Computed values

Sr2Ca3As4 (space group P21/c) / r²SCAN+rVV10 / elastic constant (C46): 8.4 GPa